First-principles data

A surface Si atom (bonded to 3 Si, and to Si of the adsorbate; level with the adsorbate-free surface's top heavy atom) beside the adsorbed product of the step Si-H* + Si(nPr)(OMe)3 → Si-Si(nPr)(OMe)2* + MeOH on Si(100)-(2×1), with one H on each dimer atom (coverage 0.85 per nm²) was studied in r2SCAN on r2SCAN+rVV10 geometries (remark: the product may have lower forms), where its ground-state q_Bader(Si) equals -0.02 e and its QTAIM charge of Si in the presence of the core hole, including the hole's charge equals -1.50 e.
Within r2SCAN on r2SCAN+rVV10 geometries, a surface Si atom (bonded to 3 O, and to F of the adsorbate; 1.4 Å below the adsorbate-free surface's top heavy atom) beside reacted F2 (split into F (on Si) and FHO (with OH from the slab, with no bond to the surface)) on SiO2(101) (α-cristobalite, single SiOH: 4.9 nm⁻²) (at a coverage of 0.61/nm²) (remark: other products may be lower) is found to have a ground-state q_Bader(Si) of 3.24 e and a QTAIM charge of Si in the presence of the core hole, including the hole's charge of 3.54 e.